tetragonal NaScO2 (sodium scandium oxide) (I41/amd) was studied in GGA-PBE, where its lowest optical phonon frequency at Γ (imaginary shown as negative) equals 111.0 cm⁻¹.
Within GW (G0W0@PBE), cubic Na2PtCl6 (sodium platinum chloride) (Fm-3m) is found to have a computed smallest valence-to-conduction band gap at the same k-point of 3.756 eV.
Within HSE, cubic GeHfO4 (F-43m) is found to have a computed smallest valence-to-conduction band gap at the same k-point of 6.097 eV.
monoclinic Pb10S9Se (C2/m) (+4.5% [001] uniaxial strain, lateral dimensions fixed) was studied in r²SCAN (remark: doubtful: the cells may differ in a second way, such as a distortion that only some of them made, so their differences needn't come from the stated change), where its ΔE vs. the undeformed cell equals 12.55 meV per atom and its uniaxial stress (tension positive) equals 2.776 GPa.